Calculated properties

| formula | system | functional | remark | result |
|---|---|---|---|---|
| zinc-blende Ge0.5Si0.5 | hydrogen in an interstitial position, ordered host, defect in charge state -1 | GGA-PBEsol | from a small supercell, whose images affect the defect strongly | distance from H to Ge (the 4th to 6th nearest Ge) 2.94 Å; stretching force constant between H and Ge (the 4th to 6th nearest Ge) 0.2 eV/Å² |
| reaction Ti(CH3CH(CH3)OH)(CH3CH(CH3)O)(NH2)* → Ti(CH3CH(CH3)O)(NH2)* + CH3CH(CH3)OH* on N/Ti-terminated TiN(100) | - | rev-vdW-DF2 | this method missed its lab check | activation barrier from the adsorbed reactant 0.33 eV |
| amorphous In-Ga oxide (In:Ga = 1:5) | Ga atom (bonded to 4 O; 2.52 Å from the defect) at interstitial H (charge -1; as a hydroxyl; nearest metals Ga at 2.5 Å, In at 2.5 Å, Ga at 2.5 Å, Ga at 2.8 Å and In at 2.9 Å) | r²SCAN | such values missed their lab check; a learned potential made the glass; metals trap two of the electrons, and in HSE06 such forms are almost never as stable as charge +1 | quadrupole coupling C_Q of ⁷¹Ga 3.8 MHz; field-gradient asymmetry η 0.88 |
| gaseous AlCl(OSiH3) | name: chloro(siloxo)aluminium | CCSD(T)//ωB97X-D3(BJ) | not checked against measurements | vertical ionization energy 8.54 eV; adiabatic ionization energy 7.44 eV; vertical electron affinity 1.65 eV; adiabatic electron affinity 2.17 eV; anion vertical detachment energy 2.79 eV |